First-principles data

compound  space group  case  theory  remark  result
2H-AlN  -  silicon-on-nitrogen substitution, charge +1, spin 1, about Cs symmetry, nucleus: Al with 3 N at 1.84 to 1.87 Å and 1 Si at 2.31 Å, 2.31 Å from the atom with the most spin, mean of 2 alike  DD-PBE0 on HSE06 geometries  -  ²⁷Al quadrupolar coupling constant 9.32 MHz; Voronoi atomic spin population ρ 0.126 electrons
monoclinic (P21/c) HfO2  -  clamped to the polar phase's (001) plane at -2% biaxial strain, in its own lowest orientation  DFT-PBEsol  not checked against measurements  energy relative to the polar orthorhombic Pca2_1 film -51.6 meV per formula unit
amorphous InGaZnO4 of low density (4.75 g/cm³)  -  In atom (bonded to 4 O and 1 H; to 5 O without the defect; 1.99 Å from the defect) at an O vacancy holding one H (charge +1; as H on metal; the missing O was bonded to 2 In and 1 Ga; nearest metals Ga at 1.9 Å, In at 2.1 Å, In at 2.5 Å, Ga at 3.3 Å and In at 3.7 Å)  HSE06 on r2SCAN geometries  such values missed their lab check, which had only other elements; a learned potential made the glass  indium-115 quadrupolar coupling C_Q 311 MHz
Si  Fd-3m, cubic  ordered alloy formed by replacing 1 out of every 16 Si atoms with In, cell formula Si15In, SG F-43m, charge 0, shear plane (111), shear direction [11-2], other σij = 0  DFT-PBEsol  -  τ_true at shear strain γ = 21% 4.94 GPa; τ_true at shear strain γ = 24.5% 5.22 GPa; τ_true at shear strain γ = 28% 5.36 GPa; τ_true at shear strain γ = 29.8% 5.28 GPa; τ_true at shear strain γ = 31.5% 5.09 GPa
hexagonal CdS  -  arsenic-on-sulfur substitution, optimal growth conditions for doping, As at -0.1 eV and S at -1.38 eV on a chemical-potential scale where the pure elements are 0  r2SCAN+rVV10 with HSE06 band edges  an unsure finite-size correction; not checked against measurements  charge-state +5 formation energy (EF at the VB maximum) 0.31 eV
InMe3 adsorbed on amorphous Si3N4 with 4.3 NH2 and 4.3 NH per nm²  -  coverage 0.86 per nm², reacted: split into InC2H6 (on N) and CH3 (on Si), 1 In-C bond opened  rev-vdW-DF2//r2SCAN+rVV10  not checked against measurements; one small patch, and a learned potential made the glass; the surface is metastable, as it has a lower form; other products may be lower  reactive adsorption energy from the gas (negative if exothermic) -2.31 eV
Mg-doped rutile TiO2 with 1 Mg replacing Ti and 1 O vacancy per 12 formula units  -  lowest arrangement found, stress-free, space group Pm, the ideal rutile cell's axes a ≤ b, single domain at 0 K and fixed strain  DFT (LDA)  the same calculation in r2SCAN+rVV10 missed its lab check; the cell is polar, so this may be a frozen ferroelectric's response; undoped rutile TiO2 comes out much too soft  isotropic average of the static dielectric tensor 154; static k-value in the a direction 103; static permittivity in the b direction 103; static k value in the c direction 258
gas-phase dissociation Si(OMe)3(StBu)⁺ → Si(OMe)2(StBu) + OCH3⁺ (rearranged)  -  -  ωB97M-V//ωB97X-D3(BJ)  not checked against measurements  D(0 K) 4.11 eV
the reaction C2H2* → 2 CH* on Rh(111) precovered with 4.0 N per nm²  -  1.01 nm² cell  harmonic transition-state theory on r2SCAN+rVV10//rev-vdW-DF2  the same calculation in rev-vdW-DF2 missed its lab check on clean surfaces' barriers; the saddle has no imaginary mode on a rigid slab; any barrier to entering the layer is left out; DFT didn't follow the whole path; the slab's lower magnetic state isn't used  base-10 logarithm of the reaction probability per incident gas molecule at 300 °C, if not blocked by the layer 0.0
α-Al2O3  R-3c  F on O's site next to Ga on Al's site, charge +1  DFT-r2SCAN  -  atoms-in-molecules (AIM) charge of one oxygen atom 2.9 Å from the defect's center -1.56 e; mean Bader charge per atom for 2 O atoms lying 3.2 Å from the defect center -1.68 e; mean Bader charge per atom for 2 O atoms lying 3.6 Å from the defect center -1.68 e; atoms-in-molecules (AIM) charge of one oxygen atom 3.7 Å from the defect's center -1.68 e
amorphous SiO2 with 4.1 OH/nm²  -  reaction O-H* + SiH2(NEt2)2 → O-SiH2(NEt2)* + HNEt2 (SiH2(NEt2)2 = bis(diethylamino)silane), 1.45 nm² supercell  HSE06-D3(BJ)//r2SCAN+rVV10  r2SCAN+rVV10 missed its lab check on barriers; one patch of a glass that a learned potential made; the reference surface relaxed to a lower form; the slab has a lower form  reaction barrier from the adsorbed state 0.34 eV; ETS relative to the separated reactants -0.91 eV
gaseous GaF  -  name: gallium monofluoride  PBE0-D3(BJ)//ωB97X-D3(BJ)  -  IP_vert 10.56 eV
O_i in a-In-Ga-O (In:Ga = 1:1)  -  charge 0, as a peroxide ion, with O bonded to Ga at 2.00 Å, In at 2.16 Å, and O bonded to In at 2.22 Å, In at 2.34 Å, In at 2.53 Å  DFT-r2SCAN  a learned potential made the glass  oxygen–oxygen bond length 1.507 angstrom; wavenumber of the highest harmonic normal mode of the defect in a frozen host 836 cm⁻¹; avg. Bader charge per atom of that O -0.73 e
elementary step cyclo[CCCH(O)CHCH]* → cyclo[CCCCH(O)CH]* + H* on the Ru(10-15) surface  -  -  harmonic transition-state theory on r2SCAN+rVV10//rev-vdW-DF2  the same calculation in rev-vdW-DF2 missed its lab check on barriers  log10(kf/s⁻¹) at 200 °C 6.5; log10(kf/s⁻¹) at 300 °C 7.7; log10(kf/s⁻¹) at 400 °C 8.6; log10 kb (s⁻¹ per site, unit coverages) at 300 °C 6.3
the gas-phase dissociative electron attachment e⁻ + CoH(CO) → Co(CO)⁻ + H  -  -  CCSD(T)//ωB97X-D3(BJ)  not checked against measurements  thermodynamic threshold (T = 0 K) 1.99 eV
amorphous oxide with a metal composition of In:Ga:Zn = 3:1:1  -  Ga atom (bonded to 4 O; 3.81 Å from the defect) at interstitial H (charge -1; as a hydroxyl; nearest metals Zn at 2.3 Å, Zn at 2.5 Å, In at 2.5 Å, In at 2.8 Å and Ga at 3.0 Å)  DFT-r2SCAN  not checked against measurements; a learned potential made the glass; metals trap two of the electrons, and in HSE06 such forms are almost never as stable as charge +1; includes a lasting rearrangement of the glass; without the cell's charged background, about 0.2 eV higher per unit of positive charge; with the core hole its sign may differ  Ga 1s XPS binding energy shift (initial-state approximation) referenced to the mean of all Ga sites in the defect-free film -0.01 eV; initial-state ΔBE(Ga 1s) vs. the same atom without the defect 0.01 eV
pristine Cu(111)  -  reaction Mo(cht)(CO)3 → C10H7MoO3* + H* (by C-H scission; Mo(cht)(CO)3 = tricarbonyl(cycloheptatriene)molybdenum), 0.88 nm² surface unit cell, gas-phase pressure of 10 Pa  transition-state theory on optB88-vdW//r2SCAN+rVV10  r2SCAN+rVV10 missed its lab check on sticking probabilities; crowded by its periodic images  log10(k_−1/s⁻¹) for the reverse step at 250 °C 7.8; log10 of the probability of reaction per gas-surface collision at 250 °C -3.5
the reaction C2H2* → 2 CH* on N/Ti-terminated TiN(100)  -  -  rev-vdW-DF2  not checked against measurements  surface reaction energy ΔE, each adsorbate in its own cell 1.01 eV
the aqueous cleavage of the Ge-Si bond of Ge(SiH3)(OH)2-SiH3 (a cluster model of SiGe) by water (helped by H3PO4)  -  3 further explicit waters, etchant at 1 mol/L, direct path with no adduct  PBE0-D3(BJ)/SMD//B3LYP-D4  this method missed its lab check  ΔG(separated reactants → reactant complex) at 25 °C 1.3 kJ mol⁻¹; ΔG‡(TS1) from separated reactants for Ge–O formation, Ge–Si cleavage and H transfer at 25 °C 165.0 kJ mol⁻¹; ΔG(separated reactants → intermediate) at 25 °C, with the bond cleaved and a new substituent on the central atom 152.4 kJ mol⁻¹; Gibbs free energy of the second transition state (H transfer) relative to the separated reactants at 25 °C 167.4 kJ mol⁻¹; relative Gibbs energy of the post-reaction complex (25 °C, separated reactants as zero) 6.4 kJ mol⁻¹
the reaction Mo((CH3)3CN)2(N(CH3)2)2* → Mo((CH3)3CN)2(N(CH3)2)* + N(CH3)2* on Mo(111)  -  -  RPBE//rev-vdW-DF2  -  forward activation barrier from the adsorbed reactant 0.02 eV; transition-state level on the energy profile, with the gas-phase reactant as zero -0.32 eV
Si dangling bond (backed by three O) with added H near the interface of SiO2 on Si(001) (model 4)  -  3.3 Å from interface 1 on the amorphous SiO2 side  DFT-HSE06  one site in one model  net magnetic moment (spin only) in charge state 0 0.00 μ_B
MgO  Fm-3m  Fe on Mg's site, charge +1, 5 unpaired electrons, no free-carrier scattering, 1e20 defects/cm³  PBEsol (partly with r2SCAN force constants) + T-matrix and Boltzmann transport  the same calculation in r2SCAN missed its lab check on dopants that give free carriers; the defect's scattering is probably a little low; leaves out scattering by the defect's spin or reorientation  lattice thermal conductivity at 300 K with defect scattering from force-constant changes only 50.6 W/(m K)
polar orthorhombic ZrO2 (S.G. 29, Pca21), 6.25% O site vacancies, uncompensated  -  free of stress, Zr32O60 per cell, coherent 180° polarization switching through the tetragonal (t) phase  HSE06 on r2SCAN+rVV10 geometries  -  theoretical band gap Eg (at the transition state) 1.9 eV
SiCl(CH3)2* → SiClCH3* + CH3* on W(110)  -  -  r2SCAN+rVV10//rev-vdW-DF2  the same calculation in rev-vdW-DF2 missed its lab check; further bonds break past the saddle  forward activation barrier from the adsorbed reactant 0.55 eV
amorphous oxide with a metal composition of In:Ga:Zn = 2:3:1  -  O atom (bonded to 1 In, 2 Ga and 1 Zn; to 1 In and 2 Ga without the defect; 2.78 Å from the defect) at an O vacancy (charge +2; the missing O was bonded to 2 In, 1 Ga and 1 Zn; nearest metals Ga at 1.7 Å, Zn at 2.1 Å, In at 2.4 Å, In at 2.5 Å and In at 3.5 Å)  DFT-r2SCAN  not checked against measurements; a learned potential made the glass; includes a lasting rearrangement of the glass; without the cell's charged background, about 0.2 eV higher per unit of positive charge; with the core hole its sign may differ  O 1s XPS binding energy shift (initial-state approximation) referenced to the mean of all O sites in the defect-free film 0.09 eV; initial-state ΔBE(O 1s) vs. the same atom without the defect 0.13 eV
SiO2/4H-SiC structure with polar interfaces  -  C atom (bonded to 1 C at 1.48 Å and 4 Si at 1.70 to 2.06 Å; 2.4 Å from the defect's centre; 4.0 Å into the 4H-SiC from the interface at the C face (000-1) of 4H-SiC) at interstitial C (charge -2; 5.9 Å into the 4H-SiC from the interface at the C face (000-1) of 4H-SiC) in a stack  DFT-HSE06  one small model of the interface; includes a wider rearrangement of the stack; atoms move off their sites  ground-state intrinsic atomic orbital (IAO) charge on the carbon atom -0.98 e
amorphous In-Ga oxide (In:Ga = 2:1)  -  O atom (bonded to 4 In at 2.13 to 2.28 Å), defect-free, quenched sample 1  DFT-r2SCAN  such values missed their lab check; a learned potential made the glass  nuclear quadrupole coupling constant C_Q of ¹⁷O -2.85 MHz; asymmetry parameter of the nuclear quadrupole interaction 0.58
A-La2O3  -  manganese-on-lanthanum substitution, total magnetic moment 1 μB for q = +3 and 2 μB for q = +2  HISS  the spin is unsure; may be a broken-symmetry spin state; the host also self-traps holes; such values missed their lab check  vertical photoionisation energy for hole release from charge state +3 2.28 eV
the gas-phase dissociation RhF(OH) → Rh(OH) + F  -  -  CCSD(T)//ωB97X-D3(BJ)  not checked against measurements  BDE at 0 K 4.44 eV
free-standing Hf0.5Zr0.5O2 slab (parent phase: polar orthorhombic Pca21, orientation: (110), cation layers: 7)  -  P ∥ c, alternating Hf/Zr planes, unpassivated  HSE06 on r2SCAN+rVV10 geometries  this method missed its lab check; the k-mesh can miss a band edge  E_vac − E_VBM(bulk) on the side with the higher vacuum level 6.98 eV; bulk-referenced ionization potential on the side with the lower vacuum level 6.83 eV
reaction TiCl3(O2CH)(g) + e⁻ → TiCl2(O2CH)⁻(g) + Cl(g)  -  -  PBE0-D3(BJ)//ωB97X-D3(BJ)  not checked against measurements  thermodynamic threshold (T = 0 K) 1.67 eV
aqueous half-reaction [Pt(OH)4(H2O)2] + 2 e⁻ ⇌ [Pt(OH)4]²⁻ + 2 H2O  -  -  PBE0-D3(BJ)/SMD//B3LYP-D4 with no outer waters and a literature proton hydration energy  the same calculation in ωB97M-V/SMD missed its lab check; the method's mean absolute error on like measurements is 0.38 V  E°_red (vs. SHE) 0.32 V